DFT results

[PBEsol on HSE06 geometries] wurtzite aluminum nitride in P6_3mc, Ca dopant on an Al site paired with a Zr dopant on an Al site, charge -1, spin 1/2, about Cs symmetry, nucleus: Al with 4 N at 1.84 to 1.90 Å, 3.21 Å from the atom with the most spin, mean of 2 alike (remark: the isotropic part lacks core polarization): ²⁷Al Fermi contact coupling A_iso = 43.1 MHz, b(²⁷Al) = (A∥ − A_iso)/2 = 1.76 MHz
[transition-state theory on r2SCAN+rVV10] LiF(100), ligand transfer F* + CH3COCl → Cl* + CH3COF, which hands Cl to a top Li atom (originally bonded to 5 F), 1.18 nm² cell (remark: this method missed its lab check on barriers; a lower path may exist; the saddle may be that of another motion): log10 of the gas-surface reaction rate per open site in s⁻¹ at 1 Torr and 150 °C, gas phase as the initial state = -10.3, log10 of the gas-surface reaction rate per open site in s⁻¹ at 1 Torr and 250 °C, gas phase as the initial state = -8.1, log10 of the gas-surface reaction rate per open site in s⁻¹ at 1 Torr and 350 °C, gas phase as the initial state = -6.7, log10 of the rate coefficient in s⁻¹ for crossing the activation barrier from the adsorbed state, 150 °C = -3.3, log10 of the rate coefficient in s⁻¹ for crossing the activation barrier from the adsorbed state, 250 °C = -0.3, log10 of the rate coefficient in s⁻¹ for crossing the activation barrier from the adsorbed state, 350 °C = 1.7
[RPBE//rev-vdW-DF2] the reaction SiCl(CH3)3* → SiCl(CH3)2* + CH3* on W(110) (remark: the path may rise further; a lower path, on which other bonds change too, may exist; only an estimate, as no saddle converged; further bonds break past the saddle; the reactant is unbound in this method, so this means little): activation energy (Ea) relative to the adsorbed reactant state = 1.09 eV
[HSE06 on r2SCAN+rVV10 geometries] Mg- and Ta-codoped o-Hf0.5Zr0.5O2 (Pca2₁), Mg at 3.12% and Ta at 6.25% of the cation sublattice, zero stress, single Zr15Hf14Ta2MgO64 SQS, homogeneous polarization switching via Pbcm, O ions crossing the cation planes: computed band-gap energy (at the transition state) = 5.2 eV
[ωB97M-V//ωB97X-D3(BJ)] reaction of SiBr3Cl with HCl to form SiBr2Cl2 and HBr in the gas phase: ratio of the Eckart tunneling-corrected to the uncorrected rate constant for the highest TS at 100 °C = 1.1, ratio of the Eckart tunneling-corrected to the uncorrected rate constant for the highest TS at 200 °C = 1.1, ratio of the Eckart tunneling-corrected to the uncorrected rate constant for the highest TS at 300 °C = 1, ratio of the Eckart tunneling-corrected to the uncorrected rate constant for the highest TS at 400 °C = 1
[RPBE on rescaled r2SCAN geometries] Al3Pt2 in P-3m1, unsupported (10-10) film with a thickness of 2.99 nm, made, 25-atomic-layer slab, Al termination on both surfaces, 300 K, current ∥ [0001] (remark: not checked against measurements): ballistic conductance per unit width = 10.1 G₀/nm, ballistic conductance per unit cross-sectional area = 0.258 ×10¹⁵ S/m², ballistic conductance per unit area normalised by its bulk value = 0.798, σ/σ_bulk (same constant τ) = 0.729
[rev-vdW-DF2] SiH2(NEt2)2 adsorbed on bare Pt(111), coverage 0.60 per nm², reacted: split into SiC8H20N2 (on Pt) and 2 × H (on Pt), 2 Si-H bonds opened (remark: the same calculation in r2SCAN+rVV10 missed its lab check; other products may be lower): reaction energy for chemisorption from the gas, with reaction at the surface (negative = exothermic) = -4.22 eV
[DD-r2SCAN] theta-aluminum oxide, O vacancy, at the O site with 3 Al neighbors (average distance 1.83 Å), spin moment 0 μB in the +2 charge state and 1 μB in the +1 charge state (remark: one charge is never the lowest (negative U); one vibration describes it poorly; such values missed their lab check): Huang–Rhys factor in charge state +2, starting from the geometry of charge state +1 = 63, accepting-mode phonon energy ħΩ for charge state +2, along the +2/+1 configuration coordinate = 37 meV, Huang–Rhys factor in charge state +1, starting from the geometry of charge state +2 = 54, accepting-mode phonon energy ħΩ for charge state +1, along the +2/+1 configuration coordinate = 40 meV, emission linewidth at 0 K for electron capture by the +2 charge state = 0.50 eV, FWHM at 0 K of the luminescence from hole capture by a centre of charge +1 = 0.64 eV
[DFT-r2SCAN] 4H-silicon carbide in P6_3mc, Sc dopant on a Si site paired with an O interstitial defect, 4H polytype, charge -3, Cs symmetry, atom: the defect's O, with 3 Si and 1 Sc as neighbours: highest single-atom vibrational wavenumber with all other atoms frozen = 671 1/cm, Einstein-oscillator wavenumber ν̃_E for one atom vibrating along its second-stiffest axis in an otherwise rigid lattice = 636 1/cm, lowest principal Einstein frequency of the atom with the rest of the lattice held fixed = 613 1/cm
[LAK on r2SCAN geometries] amorphous In-Ga oxide (In:Ga = 1:1), O atom (bonded to 2 In and 1 Ga; 2.58 Å from the defect) at an O vacancy with one H 2.1 Å away (charge -1; as H on metal; the missing O was bonded to 1 In and 2 Ga; the metals nearest to the vacant site are Ga at 1.4 Å, In at 1.7 Å, Ga at 2.5 Å, Ga at 3.4 Å and Ga at 3.4 Å) (remark: such values missed their lab check; a learned potential made the glass; the structure isn't a minimum in HSE06; metals trap two of the electrons, and in HSE06 such forms are almost never as stable as charge +1): ¹⁷O quadrupolar coupling constant C_Q = 4.17 MHz
[PBEsol ΔSCF on r2SCAN geometries] zinc-blende ZnSe in F-43m, P dopant on a Se site, charge -1, atom: Zn with 1 P at 2.28 Å and 3 Se at 2.50 Å, 2.3 Å from the defect (remark: such values missed their lab check, which had only other elements): Zn 2p binding energy shift with respect to the pristine bulk = -0.69 eV
[r2SCAN+rVV10] amorphous SiO_x (x = 1.75) in a supercell of composition Si40O70, reaction Si-O + HCl → Si-Cl + H-O of one molecule with one Si-O bond, for a representative 1.62 Å Si–O bond, attacked Si coordinated by 3 O and 1 Si, leaving O by 2 Si, Si–O–Si angle 156° (remark: this method missed its lab check on reaction energies; the glass is a bond-switching model): Gibbs free energy of reaction at 25 °C with each gas at 1 bar = 1.58 eV, Gibbs free energy of reaction at 400 °C with each gas at 1 bar = 2.17 eV, Gibbs free energy of reaction at 900 °C with each gas at 1 bar = 2.93 eV
[HSE06 on r2SCAN geometries] a-Ga-Zn-O (cation ratio Ga:Zn = 2:1), O atom (bonded to 2 Ga and 2 Zn; 2.74 Å from the defect) at interstitial H (charge +1; as a hydroxyl; nearest metals Ga at 2.5 Å, Ga at 2.6 Å, Ga at 2.7 Å, Zn at 2.9 Å and Ga at 2.9 Å) (remark: such values missed their lab check; a learned potential made the glass; includes a lasting rearrangement of the glass): ¹⁷O quadrupolar coupling constant C_Q = -4.68 MHz
[r2SCAN ΔSCF on HSE06 geometries] amorphous Al2O3 on amorphous InGaZnO4, O atom (bonded to 1 H at 0.96 Å, 1 Zn at 1.96 Å and 2 In at 2.20 to 2.36 Å; bonded to the added H; 3.1 Å into the amorphous InGaZnO4 from the interface) at an O vacancy with added H (charge +3; 2.1 Å into the amorphous InGaZnO4 from the interface) in a stack (remark: atoms' shifts narrowly missed their lab check; one small model of the interface; includes a wider rearrangement of the stack; an unsure alignment; atoms move off their sites; the passivant doesn't stay bonded at the defect): O 1s core-level shift with respect to the mean binding energy in the interior of a-InGaZnO4 without the defect = 2.55 eV
[optB88-vdW//rev-vdW-DF2] reaction cyclo[CH2CHCHCHCHCH]* → C6H6* + H* on Si/Ti-terminated C54-TiSi2(131) (axes a < b < c) (remark: the same calculation in rev-vdW-DF2 missed its lab check): activation energy (Ea) relative to the adsorbed reactant state = 0.69 eV
[LC-ωPBE-D3(BJ)/SMD//B3LYP-D4] aqueous cleavage of the Si-O bond of Si(OH)2-O in the ring Si(OH)2O(SiH2O)4 (a cluster model of SiO2) by HF with H3PO4, extra explicit H2O: 3, etchant: 1 mol/L, preassociated, mechanism: associative (remark: this method missed its lab check; in ωB97M-V/SMD it lies below a neighboring minimum, so is no barrier from that side): ΔG(separated reactants → TS2) at 25 °C (H transfer) = 21.8 kJ mol⁻¹